First-principles data

| compound | theory | remark | calculated insulator gap [eV] |
|---|---|---|---|
| interface between a-La<sub>0.7</sub>Mg<sub>0.3</sub>O<sub>1.35</sub> and 4H-SiC | dielectric-dependent PBE0 | a learned potential made the glass | 5.189 |
| interface between a-La<sub>0.9</sub>Sc<sub>0.1</sub>O<sub>1.5</sub> and Ga<sub>2</sub>AsP | dielectric-dependent PBE0 | a learned potential made the glass; this method failed its lab check | 4.992 |
| interface between a-Y<sub>0.9</sub>Ge<sub>0.1</sub>O<sub>1.55</sub> and GaN | dielectric-dependent PBE0 | a learned potential made the glass | 5.668 |
| interface between a-B<sub>0.6</sub>Al<sub>0.4</sub>O<sub>1.5</sub> and GaN | dielectric-dependent PBE0 | a learned potential made the glass | 8.820 |
| interface between a-Hf<sub>0.6</sub>Ta<sub>0.4</sub>O<sub>1.6</sub>N<sub>0.4</sub> and 4H-SiC | dielectric-dependent PBE0 | a learned potential made the glass | 4.418 |
| interface between a-Dy<sub>0.9</sub>Zr<sub>0.1</sub>O<sub>1.55</sub> and GaN | dielectric-dependent PBE0 | a learned potential made the glass; 4f levels left out | 5.340 |
| interface between a-MgO<sub>0.86</sub>N<sub>0.1</sub> and ML WS<sub>2</sub> | dielectric-dependent PBE0 | a learned potential made the glass; this method failed its lab check | 4.185 |
| amorphous MgZnO2 on 4H-SiC | dielectric-dependent PBE0 | a learned potential made the glass | 4.029 |
| interface between a-Al<sub>0.9</sub>Ba<sub>0.1</sub>O<sub>1.05</sub>N<sub>0.26</sub> and 4H-SiC | dielectric-dependent PBE0 | a learned potential made the glass | 5.419 |
| interface between a-Zn<sub>0.8</sub>B<sub>0.2</sub>O<sub>1.1</sub> and Si | dielectric-dependent PBE0 | a learned potential made the glass; this method failed its lab check | 4.204 |
| interface between a-Al<sub>0.5</sub>Hf<sub>0.5</sub>O<sub>1.27</sub>N<sub>0.32</sub> and Si | dielectric-dependent PBE0 | a learned potential made the glass; this method failed its lab check | 5.512 |
| amorphous La0.7Al0.3O0.91N0.39 on Ge | dielectric-dependent PBE0 | a learned potential made the glass; this method failed its lab check | 3.616 |
| amorphous Lu0.6Hf0.4O1.24N0.31 on Ge7Sn | dielectric-dependent PBE0 | a learned potential made the glass; this method failed its lab check | 4.579 |
| interface between a-Al<sub>2</sub>O<sub>3</sub> and Ge<sub>7</sub>Sn | dielectric-dependent PBE0 | a learned potential made the glass; this method failed its lab check | 7.250 |
| interface between a-Y<sub>0.8</sub>Zn<sub>0.2</sub>O<sub>1.4</sub> and GaN | dielectric-dependent PBE0 | a learned potential made the glass | 5.327 |
| interface between a-Ta<sub>0.8</sub>Sc<sub>0.2</sub>O<sub>2.3</sub> and GaN | dielectric-dependent PBE0 | a learned potential made the glass | 5.716 |
| amorphous Dy0.6Hf0.4O1.46N0.16 on GaN | dielectric-dependent PBE0 | a learned potential made the glass; 4f levels left out | 5.010 |
| interface between a-Al<sub>0.7</sub>Si<sub>0.3</sub>N<sub>1.1</sub> and GaN | dielectric-dependent PBE0 | a learned potential made the glass | 4.214 |
| amorphous Ti0.9Ga0.1O1.95 on GaN | dielectric-dependent PBE0 | a learned potential made the glass | 4.771 |
| interface between a-Nb<sub>0.6</sub>Ta<sub>0.4</sub>O<sub>2.5</sub> and 4H-SiC | dielectric-dependent PBE0 | a learned potential made the glass | 5.056 |
| amorphous Al0.9Y0.1O1.5 on 4H-SiC | dielectric-dependent PBE0 | a learned potential made the glass | 7.049 |
| interface between a-Ta<sub>0.8</sub>Y<sub>0.2</sub>O<sub>2.3</sub> and GaN | dielectric-dependent PBE0 | a learned potential made the glass | 5.568 |
| interface between a-In<sub>0.6</sub>Sr<sub>0.4</sub>O<sub>1.3</sub> and 4H-SiC | dielectric-dependent PBE0 | a learned potential made the glass | 3.508 |
| interface between a-Ho<sub>0.9</sub>Ge<sub>0.1</sub>O<sub>1.55</sub> and ML WSe<sub>2</sub> | dielectric-dependent PBE0 | a learned potential made the glass; this method failed its lab check; 4f levels left out | 5.572 |
| interface between a-Al<sub>0.8</sub>Lu<sub>0.2</sub>O<sub>1.5</sub> and 4H-SiC | dielectric-dependent PBE0 | a learned potential made the glass | 6.895 |
| interface between a-AlN and ML WSe<sub>2</sub> | dielectric-dependent PBE0 | a learned potential made the glass; this method failed its lab check | 3.638 |
| interface between a-Hf<sub>0.7</sub>Ta<sub>0.3</sub>O<sub>2.15</sub> and 4H-SiC | dielectric-dependent PBE0 | a learned potential made the glass | 5.758 |
| interface between a-Zr<sub>0.8</sub>Ho<sub>0.2</sub>O<sub>1.9</sub> and 4H-SiC | dielectric-dependent PBE0 | a learned potential made the glass; 4f levels left out | 5.679 |
| interface between a-Hf<sub>0.7</sub>Sc<sub>0.3</sub>O<sub>1.85</sub> and 4H-SiC | dielectric-dependent PBE0 | a learned potential made the glass | 6.205 |
| interface between a-Al<sub>0.9</sub>Ga<sub>0.1</sub>O<sub>1.09</sub>N<sub>0.27</sub> and GaN | dielectric-dependent PBE0 | a learned potential made the glass | 5.751 |
| interface between a-Hf<sub>0.6</sub>Ta<sub>0.4</sub>O<sub>2.2</sub> and InP | dielectric-dependent PBE0 | a learned potential made the glass; this method failed its lab check | 5.910 |
| amorphous Si0.6La0.4O1.8 on monolayer WSe2 | dielectric-dependent PBE0 | a learned potential made the glass; this method failed its lab check | 7.354 |